| Formula | Symmetry | Functional | Formation energy referenced to the Immm phases of Mg4CdO5 and Ca4CdO5 [meV per atom] |
|---|---|---|---|
| CdMg3CaO5 | Imm2 | DFT (PBEsol) | 62.97 |